DFT results

Calculations on LiBiSeI2 in P3m1 with r2SCAN+D4 yield an enthalpy of formation of -0.81 eV per atom.
Experiment gives Bi2CuO4 (P4/ncc) a density of 8.56 g/cm³. Calculations on Bi2CuO4 in Pbam with r2SCAN+rVV10 yield a density of 8.03 g/cm3, a signed distance to the hull of all other phases (positive above) of 126 meV/atom and a cohesive energy (E_coh) of 4.04 eV per atom.
With r2SCAN+rVV10, we obtain for monoclinic sodium tantalum telluride (NaTaTe2) in P21/m, no. 11 a shear elastic modulus of 30 GPa and a Young modulus of 76 GPa.
Calculations on cubic NiCuZnSn intermetallic in F-43m, no. 216 with r2SCAN yield a shear elastic modulus of 26 GPa and a Young modulus of 74 GPa.
With r2SCAN+rVV10, we obtain for cubic strontium thorium ruthenium sulfide (SrTh3RuS3) in Pm-3m, no. 221 a bulk modulus B0 of 93 GPa.
With r2SCAN, we obtain for orthorhombic ZrBi2 intermetallic in Pnma, no. 62 a density of 10.44 g/cm3, a signed distance to the hull of all other phases (positive above) of 31 meV/atom and a density of states at the Fermi energy of 0.21 per eV per atom.
Calculations on the CrB-type niobium monoboride(111) surface in Cmcm, no. 63 with r2SCAN (remark: on (111), nearest to B and Nb) yield an energy of dissociatively adsorbed NH3 with adjacent fragments, using the r²SCAN functional of -1.78 eV.
With r2SCAN+rVV10, we obtain for the (21-30) facet of hexagonal HoErOs4 intermetallic in P63mc, no. 186 a surface energy γ of 2.79 J m-2.